Computed values

TiNbC2 (11-20) surface [R-3m], 4.6-Å-thick slab | DFT (PBEsol) | density of states N(E) averaged over approximately EF ± 0.2 eV 0.535 states/eV per atom
ordered Hf0.5Zr0.25Ti0.25O2 [Pmm2], F-for-O substitution (FO) (site 2 of 6), 1 of 16 replaced | PW91 | net spin magnetic moment per cell 1 Bohr magnetons | max. atomic spin moment ms 0.722 Bohr magnetons
ordered Hf0.5Zr0.5O2 [Pban] | WC | average volume per atom 11.0 Å³ per atom
TiMoAl6 [C2/m] | r²SCAN+D3(BJ)-ATM | density of states N(E) averaged over approximately EF ± 0.2 eV 0.203 states/eV per atom